DFT results

When the dissociation of gas-phase TiCl(NH2)⁺ into Ti(NH2)⁺ and Cl is calculated with ωB97M-V//ωB97X-D3(BJ) (remark: not checked against measurements), the D(0 K) is 4.07 eV.

We ran ωB97M-V//ωB97X-D3(BJ) on the gas-phase dissociation PMe2(SMe)⁻ → PMe(SMe) + CH3⁻ (remark: not checked against measurements; the ion is at best metastable) and found that its D(0 K) is 2.34 eV.

We ran ωB97M-V//ωB97X-D3(BJ) on the gas-phase dissociation BOBr⁻ → BO⁻ + Br (remark: not checked against measurements) and found that its D(0 K) is 2.13 eV.

We ran ωB97M-V//ωB97X-D3(BJ) on the gas-phase dissociation GaEtCl2⁺ → GaEtCl⁺ + Cl (remark: not checked against measurements) and found that its D(0 K) is 1.52 eV.

We ran ωB97M-V//ωB97X-D3(BJ) on SiH3⁻ loss from Ir(SiH3)(CO)2⁻ to form Ir(CO)2 in the gas phase (remark: not checked against measurements; includes a large, rough spin-orbit shift) and found that its D(0 K) is 3.08 eV.

When the O⁻ + MoOCl2(AsH3) dissociation channel of the weakly bound gas-phase adduct MoO2Cl2(AsH3)⁻ is calculated with ωB97M-V//ωB97X-D3(BJ) (remark: not checked against measurements; far from the other functionals; a ground state's spin is unsure), the D(0 K) is 6.65 eV.

When PbF⁻ formation by gas-phase elimination of atomic F from PbF2⁻ is calculated with ωB97M-V//ωB97X-D3(BJ) (remark: not checked against measurements), the D(0 K) is 4.77 eV.

When the gas-phase dissociation BMe3(NH3)⁺ → BMe3 + NH3⁺ is calculated with ωB97M-V//ωB97X-D3(BJ) (remark: not checked against measurements), the D(0 K) is 2.19 eV.

When the gas-phase dissociation C6H5Cl⁺ → C6H4Cl⁺ (SMILES Clc1[c]cccc1) + H (parent molecule: chlorobenzene) is calculated with ωB97M-V//ωB97X-D3(BJ) (remark: not checked against measurements), the D(0 K) is 4.54 eV.

When the gas-phase dissociation RhMe(CO)2⁻ → Rh(CO)2 + CH3⁻ is calculated with ωB97M-V//ωB97X-D3(BJ) (remark: not checked against measurements), the D(0 K) is 3.44 eV.

When the gas-phase dissociation Mo(NtBu)2Me⁻ → Mo(NtBu)2⁻ + CH3 is calculated with ωB97M-V//ωB97X-D3(BJ) (remark: not checked against measurements; a ground state's spin is unsure), the D(0 K) is 2.82 eV.

We ran ωB97M-V//ωB97X-D3(BJ) on the gas-phase dissociation ZrCpH2⁺ → ZrCpH⁺ + H (remark: not checked against measurements) and found that its D(0 K) is 2.67 eV.

When the fragmentation pathway [ScOCl]⁺ → ScCl + [O]⁺ (gas phase) is calculated with ωB97M-V//ωB97X-D3(BJ) (remark: not checked against measurements; a ground state's spin is unsure; spin-contaminated), the D(0 K) is 11.09 eV.

We ran ωB97M-V//ωB97X-D3(BJ) on the dissociation of gas-phase SiHFI2⁺ into SiHFI⁺ and I (remark: not checked against measurements) and found that its D(0 K) is 1.26 eV.

We ran ωB97M-V//ωB97X-D3(BJ) on the gas-phase dissociation SiH3(OAc)⁺ (in loosely held pieces) → SiH3⁺ + OAc (remark: not checked against measurements) and found that its D(0 K) is 3.06 eV.

We ran ωB97M-V//ωB97X-D3(BJ) on the gas-phase dissociation RuMeCl⁺ → RuCl⁺ + CH3 (remark: not checked against measurements) and found that its D(0 K) is 2.18 eV.

When the gas-phase dissociation B(iPr)Cl2⁺ → BCl2 + iPr⁺ is calculated with ωB97M-V//ωB97X-D3(BJ) (remark: not checked against measurements), the D(0 K) is 1.66 eV.

We ran ωB97M-V//ωB97X-D3(BJ) on the gas-phase dissociation AlH(OMe)2⁻ → Al(OMe)2⁻ + H (remark: not checked against measurements; the ion is at best metastable) and found that its D(0 K) is 2.05 eV.

When the gas-phase dissociation ZnCl2(NHMe2)⁺ (in loosely held pieces) → ZnCl2⁺ + HNMe2 is calculated with ωB97M-V//ωB97X-D3(BJ) (remark: not checked against measurements), the D(0 K) is 3.90 eV.

When the gas-phase dissociation MoO2(Me-amd)⁻ → MoO2 + Me-amd⁻ (Me-amd: N,N'-dimethylacetamidinato) is calculated with ωB97M-V//ωB97X-D3(BJ) (remark: not checked against measurements), the D(0 K) is 4.51 eV.

When the gas-phase dissociation Ir(EtCp)(CO)⁺ → Ir(EtCp)⁺ + CO is calculated with ωB97M-V//ωB97X-D3(BJ) (remark: not checked against measurements), the D(0 K) is 2.32 eV.

When the gas-phase dissociation InMe2(NiPr2)⁻ → InMe(NiPr2) + CH3⁻ is calculated with ωB97M-V//ωB97X-D3(BJ) (remark: not checked against measurements), the D(0 K) is 3.01 eV.

We ran ωB97M-V//ωB97X-D3(BJ) on gas-phase fragmentation of the GeClBr⁻ anion to Cl⁻ and neutral GeBr (remark: not checked against measurements) and found that its D(0 K) is 1.96 eV.

We ran ωB97M-V//ωB97X-D3(BJ) on the gas-phase dissociation YHEt2⁺ (rearranged) → YEt2 + H⁺ (remark: not checked against measurements) and found that its D(0 K) is 9.36 eV.